Calculated properties

We ran DFT (r2SCAN) on Sc5Zr in P-62m and found that its μ0M is 0.030 T and its degree of spin polarisation at the Fermi energy is -14 %.

When RbCeCuSe3 in Cmcm is calculated with r2SCAN+rVV10 shifted to the HSE06 gap, the calculated onset–gap separation (E_onset − E_gap) is 0.20 eV, the E_onset (direct absorption, α = 10/μm) is 2.08 eV, the optical absorption coefficient for vertical transitions at a wavelength of 589 nm is 11 per μm and the ideal PCE at 0.5 μm absorber thickness (direct transitions only) is 22.8 %.